Formula & Symmetry & Method & Result \\
\hline
C12H10N4O3 & P-1 & r2SCAN+rVV10 shifted to the HSE06 gap & index of refraction at 589 nm approximately perpendicular to the bc-plane 1.56; index of refraction at 34° to the b-axis for a wavelength of 589 nm 2.10; refractive index (589 nm, 42° from c) 2.17 \\
orthorhombic Bi2CaMgSr & Cmc21 & r2SCAN shifted to the HSE06 gap + SOC & RI at 589 nm (along a) 4.22; refractive index at 589 nm for light polarized along b 4.01; refractive index at 589 nm for light polarized along c 4.30 \\